Calculated properties

amorphous SiO2 with 4.1 OH per nm², reaction RuCpEt(CO)2 → Ru(C5H5)Et(CO)* + CO (RuCpEt(CO)2 = dicarbonyl(cyclopentadienyl)(ethyl)ruthenium) at a full inhibitor layer of acetic acid (bound by AcOH + OH* → C2H3O2* + H2O; 3.4 per nm²), 1.45 nm² cell, gas at 10 Pa by transition-state theory on rev-vdW-DF2//r²SCAN+rVV10 (remark: not checked against measurements; one patch of a glass that a learned potential made; the separated products may be too high; the slab has a lower form; with estimated vibrations) → E_a for desorption of the gaseous product (Arrhenius, 250 °C) 0.18 eV, base-10 logarithm of the product desorption rate constant in s⁻¹ at 250 °C 12.6
aminated (001) surface of monoclinic HfO₂ with bridging NH₂ and OH densities of 3.8 and 3.8 nm⁻², respectively, reaction C4H9S* + H* → BuSH at a full inhibitor layer of butanethiol (bound by BuSH + NH2* → C4H9S* + NH3; 3.8 per nm²), 1.06 nm² supercell by transition-state theory on HSE06-D3(BJ)//r²SCAN+rVV10 (remark: r2SCAN+rVV10 missed its lab check on layers' densities and losses; the slab has a lower form) → E_a for desorption of the gaseous product (Arrhenius, 250 °C) 1.23 eV, base-10 logarithm of the product desorption rate constant in s⁻¹ at 250 °C 6.1